Al3GaN2PSb (Amm2)
functional: LDA
remark: doubtful: it includes the strain energy of another functional's geometry
enthalpy of mixing ΔH_mix from the Amm2 end members Ga4N2PSb and Al4N2PSb: -3.609 meV atom⁻¹